Calculated properties

We ran r2SCAN+rVV10 on a Cl atom (bonded to 3 Cu of the surface) of reacted WO2Cl2 (split into ClO2W (on Cu) and Cl (on Cu)) on clean Cu(111) (coverage 1.14 per nm²) (remark: other products may be lower) and found that its minimum Cl–Cu bond distance to the substrate is 2.33 angstrom, its longest Cl–Cu(surf) bond length is 2.39 angstrom and its height above the topmost non-hydrogen atom of the adsorbate-free surface is 1.9 angstrom.